Calculated properties

| Compound | Symmetry | Functional | N(E) within ~0.2 eV of EF [states/eV per atom] | Average Fermi velocity [10⁵ m/s] |
|---|---|---|---|---|
| Sc2SbS | R3m, rhombohedral | LDA | 0.656 | 3.202 |